Calculated properties

We ran ωB97M-V//ωB97X-D3(BJ) on gaseous Cu(acac)(SMe2) (name: (acetylacetonato)(dimethyl sulfide)copper) and found that its Cu 3d component of the MO emptied upon vertical ionization is 55 %, its O 2p component of the MO emptied upon vertical ionization is 33 %, its C 2p component of the MO emptied upon vertical ionization is 6 % and its RMS radius of the vertically ionized orbital is 1.7 angstrom.